Simulation summary

phonons alone in PBEsol, at 300 K run on GaCuPdRh [F4̄3m, #216] finished: electron mean free path at 300 K = 44.2 nm
phonons alone in PBEsol, at 300 K run on nickel(II) telluride [R3m, #160] finished: electron mean free path at 300 K = 7.2 nm